Calculated properties

Tl3MoCl5 (Aem2)
functional: r2SCAN+U+rVV10
net moment: 0.00 μB/atom

LiGe2BN4 (Pc)
functional: r2SCAN meta-GGA
net moment: 0.00 μB/atom

CrTiO4 (I41md)
functional: GGA-PBE
net moment: 0.33 μB/atom

Mn2CoNiGe2 (P-6m2)
functional: r2SCAN meta-GGA
net moment: 0.00 μB/atom

Sr4CoO5 (P2_1/m)
functional: r2SCAN+U
net moment: 0.00 μB/atom

agmantinite (Ag2MnSnS4)
functional: r2SCAN meta-GGA
net moment: 0.00 μB/atom

Sr2MnO3F (P4/nmm)
functional: r2SCAN meta-GGA
net moment: 0.00 μB/atom

LiSr2AlSi2 (P-4m2)
functional: GGA-PBE
net moment: 0.00 μB/atom

HgFe2NbO6 (Immm)
functional: r2SCAN+U
net moment: 0.00 μB/atom

HfNiGa (P-62m)
functional: r2SCAN meta-GGA
net moment: 0.00 μB/atom

CrVO2F4 (P1)
functional: r2SCAN+rVV10
net moment: 0.00 μB/atom

CaCd2S3 (P-3m1)
functional: r2SCAN+rVV10
net moment: 0.00 μB/atom